Simulation summary

Compound  Space group  Theory  Formation energy [eV atom⁻¹]
ordered CdS0.5Se0.5  #8  PET-OMAD-S (machine-learned potential)  -0.59